First-principles data

Compound	Space group	Method	Energy by which the lowest direct gap exceeds the band gap with the DD-r2SCANH functional [eV]
M'-yttrium tantalate	P2/c	DD-r2SCANH with spin-orbit coupling	0.42
Pb3Zn3(TeO6)(PO4)2	P321	DD-r2SCANH with spin-orbit coupling	0.26
sodium fluoride	R3m	DD-r2SCANH	0.00
potassium hexafluorotantalate	P42/mcm	DD-r2SCANH with spin-orbit coupling	0.01
CdFPSr	P4/nmm	DD-r2SCANH with spin-orbit coupling	0.00
NaPF6	R-3	DD-r2SCANH	0.04
cesium nonachlorodibismuthate	P-3m1	DD-r2SCANH with spin-orbit coupling	0.15
BeF4Sn	P4/n	DD-r2SCANH with spin-orbit coupling	0.00
TlCuP2S6	R3	DD-r2SCANH with spin-orbit coupling	0.00
hafnium tungstate	C2/c	DD-r2SCANH with spin-orbit coupling	0.02
KNbSe2	P63/mmc	DD-r2SCANH with spin-orbit coupling	0.27
CuLi2N	Pbcm	DD-r2SCANH with spin-orbit coupling	0.12
Ca2Cl3	P63mc	DD-r2SCANH	0.06
PbCl2-type barium fluoride	-	DD-r2SCANH with spin-orbit coupling	0.00
RaLu2O4	Cmcm	DD-r2SCANH with spin-orbit coupling	0.04
Cl2HfN2Ti	Pmm2	DD-r2SCANH with spin-orbit coupling	0.00
LiBO2	Pna21	DD-r2SCANH	0.30
rubidium aluminum molybdate	P-3m1	DD-r2SCANH with spin-orbit coupling	0.00
AlF6Tl	P4122	DD-r2SCANH with spin-orbit coupling	0.00
BaS2Zn	P3m1	DD-r2SCANH with spin-orbit coupling	0.00
GeK2S2Te	C2/m	DD-r2SCANH with spin-orbit coupling	0.17
AgKTe	P4/nmm	DD-r2SCANH with spin-orbit coupling	0.00
Li2PbS4Si	I-42m	DD-r2SCANH with spin-orbit coupling	0.07
zinc phosphorus trisulfide	C2/m	DD-r2SCANH with spin-orbit coupling	0.32
NaCl-type calcium selenide	-	DD-r2SCANH with spin-orbit coupling	1.07
strontium thorate	Pnma	DD-r2SCANH with spin-orbit coupling	0.00
Li4NCl	R-3m	DD-r2SCANH	0.23
LiS2Sc	R-3m	DD-r2SCANH	1.10
Cl4Cu2Zn	I-42m	DD-r2SCANH with spin-orbit coupling	0.00
K2CuRhCl6	P4/mnc	DD-r2SCANH with spin-orbit coupling	0.44
F3KLi2	Cmc21	DD-r2SCANH	0.06
Li2O	Pnma	DD-r2SCANH	0.00